Simulation summary

## fifth transition state in the aqueous cleavage of the Ge-Sn bond of GeF3-SnH3 (a cluster model of GeSn) by F⁻, 3 further explicit waters, etchant at 1 mol/L, associative path; at this point: 2 H transfers
B3LYP-D4/C-PCM results
length of the Ge–Sn bond to the leaving group: 4.743 Å
magnitude of the unstable-mode frequency: 1292 1/cm

## third intermediate in the aqueous cleavage of the Ge-Sn bond of Ge(OH)3-SnH3 (a cluster model of GeSn) by F⁻, 3 further explicit waters, etchant at 1 mol/L, associative path; at this point: with the bond broken and a new group on the center
B3LYP-D4/C-PCM results
length of the Ge–Sn bond to the leaving group: 5.077 Å
length of the new Ge-F bond: 1.846 Å
∠(new bond, bond to LG): 125 degrees

## second transition state for cleavage of the Ge–Sn bond in the GeSn cluster model GeH₃-SnH₃ by OH⁻ in water, 3 further explicit waters, etchant at 1 mol/L, direct path with no adduct; at this point: H transfer
B3LYP-D4/C-PCM results
length of the Ge–Sn bond to the leaving group: 4.375 Å
magnitude of the unstable-mode frequency: 910 1/cm

## second activated complex formed as F⁻ breaks the Ge–Sn bond of GeH₃-SnH₃ (a cluster mimicking GeSn) in aqueous solution, 3 further explicit waters, etchant at 1 mol/L, direct path with no adduct; at this point: H transfer
B3LYP-D4/C-PCM results
length of the Ge–Sn bond to the leaving group: 4.427 Å
magnitude of the unstable-mode frequency: 1184 1/cm